Calculations on Mg$_4$AuAl [I422] with PBEsol yield a bulk resistivity at room temperature of 9.7 μΩ cm.
With r2SCAN, we obtain for ZrPd$_2$P$_2$ [P-3m1] a bulk resistivity at room temperature of 24.0 μΩ cm.
With PBEsol, we obtain for TiWAl [I4mm] (remark: doubtful) a bulk resistivity at room temperature of 86.3 μΩ cm.
With PBEsol, we obtain for Mg$_6$LaSc [P4/mmm] a bulk resistivity at room temperature of 22.5 μΩ cm.
Calculations on Zr$_2$AgAl [P4/mmm] with r2SCAN yield a bulk resistivity at room temperature of 34.7 μΩ cm.
With PBEsol, we obtain for RuPdP [F-43m] a bulk resistivity at room temperature of 5.2 μΩ cm.
Calculations on Mg2CuSn [P4/mmm] with r2SCAN yield a bulk resistivity at room temperature of 8.4 μΩ cm.
With r2SCAN, we obtain for LiRhAl$_2$ [Fm-3m] a bulk resistivity at room temperature of 8.7 μΩ cm.
With PBEsol, we obtain for CuIr$_3$ [Cmmm] a bulk resistivity at room temperature of 21.0 μΩ cm.
Calculations on Nb$_6$CN$_5$ [R32] with r2SCAN yield a bulk resistivity at room temperature of 23.1 μΩ cm.
With PBEsol, we obtain for LaNi$_4$Ge [Cmmm] a bulk resistivity at room temperature of 25.7 μΩ cm.
With r2SCAN, we obtain for Ca$_2$Pd$_2$Cd [Immm] a bulk resistivity at room temperature of 8.3 μΩ cm.
With PBEsol, we obtain for LaRhNiGa2 [I-4m2] (on the lattice of SrRhNiGa2) a bulk resistivity at room temperature of 36.1 μΩ cm.
With r2SCAN, we obtain for ZrAuZn$_2$ [Fm-3m] (remark: doubtful: two programs disagree under PBEsol) a bulk resistivity at room temperature of 60.2 μΩ cm.
Calculations on TiVNi [I4mm] (on the lattice of TiNbNi) with PBEsol yield a bulk resistivity at room temperature of 76.5 μΩ cm.
With r2SCAN, we obtain for W$_3$Ti [Fm-3m] (lattice fixed to that of W$_3$Mo) a bulk resistivity at room temperature of 7.7 μΩ cm.